r²SCAN-D4//PBE0-D3(BJ) predicts that the gas-phase reaction Y(acnac)3 → Y(acnac)2 + acnac (acnac: 4-methylamino-3-penten-2-onato) (remark: not checked against measurements; the functionals disagree widely) has a bond dissociation energy at 298 K (as an enthalpy) of 441.2 kJ mol⁻¹.

PBEsol predicts that perovskite-type SrTiO3 ((001) film at 0% biaxial strain, space group Cc, pseudocubic axes a ≤ b, single domain at 0 K and fixed strain) (remark: the same calculation in r2SCAN+rVV10 missed its lab check; functionals disagree on how polar it is; seems to include a switch that may be irreversible; the cell is polar, so this may be a frozen ferroelectric's response; its symmetry isn't settled; r2SCAN+rVV10 missed a lab check of how strain shifts anatase's soft mode; omits the quantum motion that keeps real SrTiO3 non-polar) has a field-induced polarization perpendicular to the film at 1 MV/cm, for the softer field polarity of 34.81 μC cm⁻² and an energy-storage density W at 1 MV/cm normal to the film in the softer sense of 4.25 J/cm³.

HSE06+rVV10 on r²SCAN+rVV10 geometries predicts that a single Y adatom on suspended graphene containing a triple vacancy (remark: the same calculation in r2SCAN+rVV10 missed its lab check) has a binding energy at the global-minimum site with respect to the free atom, positive if bound of 7.36 eV, a transition-state energy relative to the isolated atom, for passage through the sheet of -6.65 eV, an energy at the global minimum site vs. adatom on the pristine sheet of -5.67 eV and an energy difference between the penetration transition state and an adatom on the pristine sheet, positive if the transition state is higher of -4.95 eV.

harmonic transition-state theory on r²SCAN+rVV10//rev-vdW-DF2 predicts that HCOOH* → HCO* + OH* on Ir(211) (remark: the same calculation in rev-vdW-DF2 missed its lab check on barriers) has a log10 of the rate constant of the forward reaction in s⁻¹ at 200 °C of 7.2, a log10 of the rate constant of the forward reaction in s⁻¹ at 300 °C of 8.0, a log10 of the rate constant of the forward reaction in s⁻¹ at 400 °C of 8.5, a log₁₀(k_−1/s⁻¹), reverse step, per site with θ = 1 for each reacting adsorbate, T = 300 °C of -0.9 and a log10 of the reactive uptake coefficient per gas-surface collision at T = 300 °C of 0.0.